## Nb2ZrSnO8 in I-42m
GGA-PBEsol results
remark: doubtful: the cell and its end members may not have kept one structure
energy of mixing from NbZrO4 and NbSnO4 in the P-4m2 structure: 1.567 meV/atom